H at an interstitial site in amorphous Ga-Zn oxide (Ga:Zn = 1:2 at. ratio) / DD-PBE0 (remark: a learned potential made the glass; not checked against measurements) / standard deviation over sites of the lowest single-hop barrier (charge +1, the proton moves to another O) 0.22 eV
H_i in a-In-Ga-Zn-O (In:Ga:Zn = 2:3:1) / r2SCAN (remark: a learned potential made the glass; not checked against measurements) / standard deviation over sites of the lowest single-hop barrier (charge +1, the proton moves to another O) 0.26 eV
H_i in a-In-Ga-Zn-O (In:Ga:Zn = 1:1:2) / DD-PBE0 (remark: a learned potential made the glass; not checked against measurements; only 11 of 32 sites gave a value; in r2SCAN it would probably ionise first at some sites; a larger cell would probably lower r2SCAN's barrier at most sites) / standard deviation over sites of the lowest single-hop barrier (charge -1, from H on metal to a hydroxyl) 0.33 eV
H_O in a-InZnO (In:Zn = 1:3) / HSE06 (remark: a learned potential made the glass; not checked against measurements; only 10 of 21 sites gave a value; in r2SCAN it would probably ionise first at some sites) / standard deviation over sites of the lowest single-hop barrier (charge +1, H moves among the metals) 0.57 eV
oxygen vacancy in amorphous InGaZnO4 / HISS (remark: a learned potential made the glass; not checked against measurements) / standard deviation over sites of the lowest single-hop barrier (charge +2, the vacancy moves) 0.33 eV
V_O-2H complex in a-InGaO with In:Ga = 3:1 / HISS (remark: a learned potential made the glass; not checked against measurements; only 4 of 8 sites gave a value; a larger cell would probably lower r2SCAN's barrier at most sites) / standard deviation over sites of the lowest single-hop barrier (charge 0, from two H on metals to H2) 0.11 eV
an O vacancy holding two H in amorphous In-Ga-Zn oxide (In:Ga:Zn = 2:1:1) / HISS (remark: a learned potential made the glass; not checked against measurements; a larger cell would probably lower r2SCAN's barrier at some sites) / standard deviation over sites of the lowest single-hop barrier (charge 0, from two H on metals to H2) 0.24 eV
an O vacancy in amorphous In-Ga-Zn oxide (In:Ga:Zn = 1:3:2) / HISS (remark: a learned potential made the glass; not checked against measurements; in r2SCAN it would probably ionise first at most sites; a larger cell would probably lower r2SCAN's barrier at some sites) / standard deviation over sites of the lowest single-hop barrier (charge 0, the vacancy moves) 0.51 eV
H_O in a-InGaO (In:Ga = 1:5) / HISS (remark: a learned potential made the glass; not checked against measurements) / standard deviation over sites of the lowest single-hop barrier (charge +1, H moves among the metals) 0.61 eV / standard deviation over sites of the lowest single-hop barrier (charge +1, from H on metal to a hydroxyl) 0.31 eV
H at an interstitial site in amorphous In-Zn oxide (In:Zn = 2:1 at. ratio) / DD-PBE0 (remark: a learned potential made the glass; not checked against measurements) / standard deviation over sites of the lowest single-hop barrier (charge +1, the proton moves to another O) 0.31 eV
H at an interstitial site in amorphous Ga-Zn oxide (Ga:Zn = 2:1 at. ratio) / HSE06 (relaxed in HSE06) (remark: a learned potential made the glass; not checked against measurements; in r2SCAN it would probably ionise first at some sites) / standard deviation over sites of the lowest single-hop barrier (charge -1, H moves among the metals) 0.29 eV
H_O in a-InZnO (In:Zn = 5:1) / DD-PBE0 (remark: a learned potential made the glass; not checked against measurements; only 10 of 21 sites gave a value; in r2SCAN it would probably ionise first at most sites) / standard deviation over sites of the lowest single-hop barrier (charge +1, H moves among the metals) 0.61 eV
H at an interstitial site in amorphous In-Ga oxide (In:Ga = 1:1 at. ratio) / HSE06 (remark: a learned potential made the glass; not checked against measurements; in r2SCAN it would probably ionise first at some sites) / standard deviation over sites of the lowest single-hop barrier (charge -1, H moves among the metals) 0.28 eV
V_O-2H complex in a-InGaO with In:Ga = 1:2 / HISS (remark: a learned potential made the glass; not checked against measurements) / standard deviation over sites of the lowest single-hop barrier (charge 0, H moves among the metals) 0.48 eV
two H sitting in one O vacancy of amorphous In-Ga-Zn oxide having In:Ga:Zn = 3:2:1 / HISS (remark: a learned potential made the glass; not checked against measurements; in r2SCAN it would probably ionise first at some sites) / standard deviation over sites of the lowest single-hop barrier (charge 0, H moves among the metals) 0.40 eV / standard deviation over sites of the lowest single-hop barrier (charge 0, from two H on metals to one H on metal and a hydroxyl) 0.51 eV
two H sitting in one O vacancy of amorphous In-Ga-Zn oxide having In:Ga:Zn = 2:1:2 / DD-PBE0 (remark: a learned potential made the glass; not checked against measurements) / standard deviation over sites of the lowest single-hop barrier (charge 0, H moves among the metals) 0.15 eV